Computed values

HISS run on monoclinic HfO2, interstitial carbon atom (C_i), N↑ − N↓ equivalent to 0 μB at q = +4 and 1 μB at q = +3, higher-lying local minimum at q = +3 (remark: one charge is never the lowest (negative U); the carrier changes its orbital on the way; from an extrapolated curve; such barriers missed their lab check, and real ones can be far lower) finished: ΔE_b for electron capture, q = +4 (classical, from potential energy curves along the configuration coordinate) = 0.01 eV
HSE06 ΔSCF on r2SCAN+rVV10 geometries run on SiO2(101) (α-cristobalite, 4.9 NH2 nm⁻²), N atom (in C9H24HfN3; bonded to 2 C and Hf; one of 2 alike) of the adsorbed product of the step N-H* + Hf(NEtMe)4 → N-Hf(NEtMe)3* + HNEtMe, areal coverage of 0.61 per square nanometer (remark: its lab check passed, but had no case like this; one of several forms of this termination; the surface is metastable, as it has a lower form; the product may have lower forms) finished: N 1s BE (vs. E_vac of the adsorbate-free surface, one-point calibration to experiment) = 401.72 eV
DFT (r2SCAN) run on CsCl-type MgRh (remark: not checked against measurements) finished: ρ₀λ figure of merit in the constant-mean-free-path approximation = 7.73 ×10⁻¹⁶ Ω m²
r2SCAN-D4/SMD//B3LYP-D4 run on aqueous cleavage of the Si-Si bond of Si(OH)-Si across the dimer of a nine-atom cage cut from Si(100) and capped with H (a cluster model of silicon) by F⁻, explicit solvation by 3 further H2O, 1 mol dm⁻³ etchant, by an associative mechanism (remark: this method missed its lab check) finished: free energy of the pre-reaction complex with respect to the isolated reactants at 25 °C = 12.7 kJ/mol, free energy of the Si–F bond-forming transition state TS1 relative to the isolated reactants at 25 °C = 69.5 kJ/mol, Gibbs free energy of the first intermediate (adduct) relative to the separated reactants at 25 °C = 25.7 kJ/mol, ΔG_TS2 (Si-Si breaking, T = 25 °C, relative to the free reactants) = 37.2 kJ/mol, Gibbs energy of the 2nd intermediate with respect to the infinitely separated reactants at 25 °C (bond ruptured, new group attached to the centre) = 20.6 kJ/mol, Gibbs free energy change at 25 °C from the isolated reactants to the third transition state (transfer of hydrogen) = 20.5 kJ/mol